PET-OMat-S (machine-learned potential) gives the (100) surface plane of matlockite-type SrFBr (film thickness 4.2 Å) a specific surface energy of 0.17 J m⁻². GGA-PBE gives the (100) surface of SrNi2Ge2 (I4/mmm) (8.3 Å film) a density of electronic states g(E) within roughly 0.2 eV on either side of the Fermi level of 0.554 states/eV per atom. GGA-PBE predicts that a neutral Ga-on-As antisite in Ga2Al3P3As2 (Imm2) (30-atom cell) (remark: doubtful: the moment doesn't fit the electron count, so bands are partly filled on this k-mesh) has a total spin moment ms of the cell of 1.652 μB and a maximum atom-resolved spin moment of 0.268 μB. DFT-LDA gives CsRbSnI6 (F-43m, no. 216) a cell volume per atom of 40.3 Å³/atom. SevenNet-0 (machine-learned potential) predicts that Ce2Ni5Cu5 (Amm2, no. 38) has a GH of 39.07 GPa, an aggregate Young's modulus Y (VRH) of 106.5 GPa and a Γ-point frequency of the computational cell's topmost phonon branch of 293.1 cm^-1. EAM (force field) gives the (001) surface of FeCo2 (I4/mmm) (15.9 Å film) a specific surface energy of 2.00 J m⁻². PET-OMat-S (machine-learned potential) predicts that a neutral Se-site vacancy (V_Se) (next to 4 Cd) in ordered Cd0.5Zn0.5Se (P3m1, no. 156) (32-atom cell, chemical potentials of the pure elements) has a formation energy of 2.46 eV. DFT-LDA predicts that a neutral Sb-site vacancy (V_Sb) (site 2 of 2) in In6PAs3Sb2 (Pmm2, no. 25) (24-atom cell, chemical potentials of the pure elements) has a formation energy of 1.98 eV.